Simulation summary

a-Si3N4 surface bearing 4.3 NH2 groups and 4.3 NH groups per nm², tricarbonyl(trimethylenemethane)ruthenium adsorbed on a full inhibitor layer of acetylacetone (enol) (bound by Hacac + NH2* → C5H7O2* + NH3; 3.4 per nm²), 1.16 nm² cell by HSE06-D3(BJ)//r2SCAN+rVV10 (remark: not checked against measurements; one patch of a glass that a learned potential made; the slab has a lower form) -> molecular adsorption energy (negative if bound) -0.50 eV
bare Cu(111), HfCl4 adsorbed on a full inhibitor layer of 1-octanethiol (bound by OctSH → C8H17S* + ½ H2; 6.1 per nm²), less one molecule per cell,, 1.48 nm² cell by rev-vdW-DF2//r2SCAN+rVV10 (remark: not checked against measurements) -> molecular adsorption energy (negative if bound) -0.51 eV
clean Co(0001), MoCl5 adsorbed on a full inhibitor layer of aniline (bound by aniline → C6H6N* + ½ H2; 2.0 per nm²), less one molecule per cell,, 1.47 nm² cell by rev-vdW-DF2//r2SCAN+rVV10 (remark: not checked against measurements; its electronic state is in doubt) -> molecular adsorption energy (negative if bound) -4.10 eV
Cu2O(100) surface bearing 5.6 bridging OH groups per nm², representing the native oxide of copper, MoCl5 adsorbed on a full inhibitor layer of bis(dimethylamino)dimethylsilane (bound by SiMe2(NMe2)2 + H* → SiC4H12N* + C2H7N; 1.4 per nm²), 1.43 nm² cell by r2SCAN+rVV10 (remark: not checked against measurements) -> molecular adsorption energy (negative if bound) -2.51 eV
clean Mo(110), FC6H4NH2 adsorbed, 1.12 nm² cell by RPBE//r2SCAN+rVV10 (remark: not checked against measurements) -> molecular adsorption energy (negative if bound) -1.08 eV
hydroxylated monoclinic ZrO2(-111), with 4.5 bridging OH per nm², tetrakis(dimethylamido)hafnium adsorbed on a full inhibitor layer of acetylacetone (enol) (bound by Hacac + OH* → C5H7O2* + H2O; 3.0 per nm²), 1.33 nm² cell by optB88-vdW//r2SCAN+rVV10 (remark: not checked against measurements) -> molecular adsorption energy (negative if bound) -0.79 eV
TiN(111):NH (one NH in each N site of the next layer to grow), (dimethylamino)trimethylsilane adsorbed, 0.93 nm² cell by RPBE//r2SCAN+rVV10 (remark: not checked against measurements) -> molecular adsorption energy (negative if bound) 0.38 eV
clean W(110), H2 adsorbed on a full inhibitor layer of bis(dimethylamino)dimethylsilane (bound by SiMe2(NMe2)2 → SiC4H12N* + C2H6N*; 1.3 per nm²), 1.48 nm² cell by r2SCAN+rVV10 (remark: this method missed its lab check on layers' densities and losses) -> molecular adsorption energy (negative if bound) -0.05 eV
non-crystalline HfO2 with 6.7 surface OH groups per square nanometer, MoCl5 adsorbed on a full inhibitor layer of aniline (bound by aniline + OH* → C6H6N* + H2O; 4.2 per nm²), less one molecule per cell,, 1.19 nm² cell by optB88-vdW//r2SCAN+rVV10 (remark: not checked against measurements; includes a rearrangement of the surface; one patch of a glass that a learned potential made) -> molecular adsorption energy (negative if bound) -1.59 eV
bare Ru(0001), tricarbonyl(1,3-cyclohexadiene)ruthenium adsorbed on a full inhibitor layer of trimethoxy(propyl)silane (bound by Si(nPr)(OMe)3 → SiC6H15O3* + ½ H2; 1.9 per nm²), 1.57 nm² cell by r2SCAN+rVV10 (remark: not checked against measurements; it binds more strongly between the inhibitors) -> molecular adsorption energy (negative if bound) -0.71 eV
amorphous SiO2 with 4.1 OH per nm², (cyclopentadienyl)indium adsorbed on a full inhibitor layer of (dimethylamino)trimethylsilane (bound by SiMe3(NMe2) + H* → SiC3H9* + C2H7N; 2.8 per nm²), less one molecule per cell,, 1.45 nm² cell by optB88-vdW//r2SCAN+rVV10 (remark: not checked against measurements; one patch of a glass that a learned potential made; the slab has a lower form) -> molecular adsorption energy (negative if bound) -0.76 eV
amorphous Al2O3 with 7.2 OH per nm², bis(ethylbenzene)molybdenum adsorbed on a full inhibitor layer of (dimethylamino)trimethylsilane (bound by SiMe3(NMe2) + H* → SiC3H9* + C2H7N; 2.7 per nm²), 1.11 nm² cell by HSE06-D3(BJ)//r2SCAN+rVV10 (remark: not checked against measurements; crowded by its periodic images; one patch of a glass that a learned potential made; the slab has a lower form) -> molecular adsorption energy (negative if bound) -0.92 eV
amorphous Si2N2O surface terminated with 1.7 NH2, 3.4 OH and 3.4 NH groups per nm², HfCl4 adsorbed on a full inhibitor layer of (dimethylamino)trimethylsilane (bound by SiMe3(NMe2) + H* → SiC3H9* + C2H7N; 2.5 per nm²), less one molecule per cell,, 1.18 nm² cell by optB88-vdW//r2SCAN+rVV10 (remark: not checked against measurements; one patch of a glass that a learned potential made; the slab has a lower form) -> molecular adsorption energy (negative if bound) -1.10 eV
clean Ta(110), HfCl4 adsorbed, 1.23 nm² cell by rev-vdW-DF2//r2SCAN+rVV10 (remark: this method missed its lab check on desorption) -> molecular adsorption energy (negative if bound) -2.74 eV
AlN(0001), with NH2 on three in four of the top Al atoms and NH3 on the rest, bis(dimethylamino)dimethylsilane adsorbed, 1.00 nm² cell by rev-vdW-DF2//r2SCAN+rVV10 (remark: not checked against measurements; the polar slab has an unscreened field) -> molecular adsorption energy (negative if bound) -0.52 eV
Si(100)-(2×1):H with one H per dimer atom, (cyclopentadienyl)tris(dimethylamido)hafnium adsorbed, 1.18 nm² cell by r2SCAN+rVV10 (remark: not checked against measurements) -> molecular adsorption energy (negative if bound) -0.66 eV
non-crystalline TiO2 with 4.1 surface OH groups per square nanometer, dicarbonyl(cyclopentadienyl)(ethyl)ruthenium adsorbed, 1.46 nm² cell by r2SCAN+rVV10 (remark: not checked against measurements; one patch of a glass that a learned potential made) -> molecular adsorption energy (negative if bound) -0.97 eV
amorphous WO3 with 4.1 OH per nm² (a model of tungsten's native oxide), tricarbonyl(trimethylenemethane)ruthenium adsorbed on a full inhibitor layer of butylphosphonic acid (bound by BuPO3H2 + OH* → PC4H10O3* + H2O; 1.4 per nm²), less one molecule per cell,, 1.46 nm² cell by optB88-vdW//r2SCAN+rVV10 (remark: not checked against measurements; one patch of a glass that a learned potential made) -> molecular adsorption energy (negative if bound) -0.91 eV
Si0.5Ge0.5(100)-2×1 surface with one chlorine atom bonded to each end of every dimer, methylsilane adsorbed, 1.22 nm² cell by r2SCAN+rVV10 (remark: not checked against measurements; one random arrangement of the alloy) -> molecular adsorption energy (negative if bound) -0.20 eV